First-principles data

Ba2BeAs2 [Ibam]; r2SCAN+rVV10; elastic constant (C44): 13.6 GPa; elastic constant (C55): 21.0 GPa; elastic constant (C66): 17.8 GPa
Ca2RhGa [R3m]; r2SCAN+rVV10; field gradient Vzz (Rh): 3.12 ×10²¹ V/m²; field gradient's asymmetry (Rh): 0.00; field gradient Vzz (Ga): 11.4 ×10²¹ V/m²; field gradient's asymmetry (Ga): 0.00; quadrupole coupling size (Ga): 47.3 MHz; highest NQR line (Ga): 23.7 MHz
Y3Au [Pnma]; r2SCAN meta-GGA; plasma frequency: 1.50 eV; rms Fermi velocity: 1.62 ×10⁵ m/s; resistivity times mean free path: 38.0 ×10⁻¹⁶ Ω m²; lowest plasma frequency: 1.18 eV; highest plasma frequency: 1.71 eV; resistivity times mean free path along best axis: 31.6 ×10⁻¹⁶ Ω m²
V4Mn3Co [Pmmm]; r2SCAN meta-GGA; field gradient Vzz (Co): 0.68 ×10²¹ V/m²; field gradient's asymmetry (Co): 0.10; quadrupole coupling size (Co): 6.88 MHz; highest NQR line (Co): 1.47 MHz